With r²SCAN+U, we obtain for rhombohedral calcium ferrate(IV) (CaFeO3) (space group R-3c) a density of 4.46 g/cm³.
Calculations on TlBa2CuO5 (Tl-1201) with r2SCAN meta-GGA yield a density of 7.49 g/cm³.
With r2SCAN meta-GGA, we obtain for tetragonal BiNiON (space group P4/nmm) (remark: elastically unstable) a density of 9.14 g/cm³.
Calculations on PdS2O7 (space group P21/c) with r2SCAN meta-GGA yield a density of 3.53 g/cm³.
With r2SCAN meta-GGA, we obtain for Sc7C2Sb3 (space group Cmmm) a density of 5.00 g/cm³.
Calculations on orthorhombic Ce2Sn5 (space group Cmmm) with r2SCAN meta-GGA yield a density of 7.60 g/cm³.
With r²SCAN+U, we obtain for monoclinic BaVMoO6 (space group C2) a density of 4.81 g/cm³.
With r2SCAN meta-GGA, we obtain for trigonal Ag2HfF8 (space group P-3m1) (remark: elastically unstable) a density of 5.51 g/cm³.
With r2SCAN meta-GGA, we obtain for tetragonal La5Rh2Sn (space group I4/mcm) a density of 7.26 g/cm³.
Measurements on VO2 (P42/mnm) find a density of 4.65 g/cm³ (tetragonal, theoretical density). Calculations on rutile vanadium dioxide with r²SCAN+U yield a density of 4.64 g/cm³.
Calculations on CaAl2GeO6 (space group C2/c) with r2SCAN meta-GGA yield a density of 3.57 g/cm³.
With r²SCAN+U, we obtain for orthorhombic CaNiPdO4 (space group Imma) (remark: elastically unstable) a density of 5.21 g/cm³.
With r²SCAN+rVV10, we obtain for rhombohedral AuSn4As3 (space group R3m) a density of 6.16 g/cm³.
Calculations on tetragonal Rb3PaS8 (space group I-42m) with r²SCAN+rVV10 yield a density of 3.54 g/cm³.
Calculations on tetragonal La2TiPt4Ga3 (space group P-4m2) with r2SCAN meta-GGA yield a density of 11.1 g/cm³.
With r2SCAN meta-GGA, we obtain for tetragonal Ba2Ir3CuSn4 (space group P-4m2) a density of 9.82 g/cm³.